DFT results

Crystal, Space group, Case, Method, Ionisation energy [eV]
TlBiS2 (thallium bismuth disulfide), C2/m, (100) surface plane, r²SCAN, 4.81
LaN (lanthanum mononitride), P4/nmm, (100) surface plane, r²SCAN+rVV10, 3.02
ZnGa2S4 (zinc gallium sulfide), Pnma, (001) surface plane, r²SCAN+rVV10, 6.43
PbO (plumbous oxide), Im-3, (111) surface plane, r²SCAN, 5.15
RbNaCuP(010) surface, Pmmn, -, r²SCAN, 1.46
V2Mo2O11(001) surface, Pmmn, -, r²SCAN, 8.12
KCuHfS3(010) surface, Cmcm, -, r²SCAN+rVV10, 2.02
Li2C2 (dilithium acetylide), Immm, (101) surface plane, r²SCAN, 5.72